Computed values

With GFN1-xTB (tight binding), we obtain for GeSi₃ (Pmc2₁) (+6.75% shear strain between [001] and [100]) a lowest optical phonon frequency at Γ (imaginary shown as negative) of 64.35 cm⁻¹. Calculations on Bi₂SbTe₃ (P-3m1) (-2.4% biaxial strain in the (0001) plane) with PBEsol (remark: doubtful) yield a density of states within about 0.2 eV of the Fermi energy of 0.655 states/eV per atom. Calculations on Mn₃Co₃Ga₂N₂ (Pmmm) with PET-OMat-S (machine-learned potential) yield a volume of 10.6 A^3/atom. Calculations on Ge₂SbAlS₅ (P3m1) with r2SCAN yield a calculated lowest direct band-gap energy E_dir of 0.828 eV. Calculations on WVS₂Se₂ (P-3m1) (on the lattice of WMoS2Se2) with LDA yield a magnetic moment of 0.10 μB per atom. With LDA, we obtain for Ga₃PAs₂ (I-4m2) an elastic stiffness c13 of 55.68 GPa, an elastic stiffness c33 of 124.7 GPa, an elastic stiffness c44 of 61.90 GPa, a ν_VRH of 0.241, a calculated Vickers hardness (empirical relation) of 7.427 GPa and a longitudinal wave speed c_L in a polycrystal of 5.342 km/s. With rSCAN, we obtain for VCoSi (F-43m) (remark: doubtful) a hole conductivity effective mass (directional harmonic mean) of 0.723 m_e. With PET-OMAD-S (machine-learned potential), we obtain for SiGe (P3m1) (at 3 GPa) a lowest optical phonon frequency at Γ (imaginary shown as negative) of 56.08 cm⁻¹. Calculations on In₆As₅Sb (Cm) with WC yield a formation energy per atom of -0.16 eV per atom. Calculations on KLaBiTaO₆ (P4mm) with PBE (remark: doubtful: it includes the strain energy of another functional's geometry) yield a formation energy per atom of -2.41 eV per atom. With LDA, we obtain for Sn₅Ga₃ (R-3m) a volume of 23.3 A^3/atom. With PET-OMat-S (machine-learned potential), we obtain for Pt₂CuIn (P4/mmm) (-1% uniaxial strain along [100]) a volume of 15.8 A^3/atom. With PBE, we obtain for MgSe (magnesium selenide) (F-43m) (on the lattice of MgS) a calculated lowest direct band-gap energy E_dir of 3.248 eV. Experiment gives unstrained MgSe (zinc blende, F-43m) a band gap of 4.05 eV (300 K). Calculations on InAlN₂ (P3m1) with MACE-MPA-0 (machine-learned potential) yield a volume of 13.2 A^3/atom. With WC, we obtain for HfTi₅C₃N₃ (Pm) (+1.5% shear strain between [001] and [010]) a density of states within about 0.4 eV of the Fermi energy of 0.310 states/eV per atom, a strain energy per atom of 1.471 meV per atom and a shearing stress (τ) of 3.129 GPa. With GW (G0W0 from LDA), we obtain for Sr₃SiSe (P3m1) (at 1 GPa) a calculated lowest direct band-gap energy E_dir of 1.159 eV.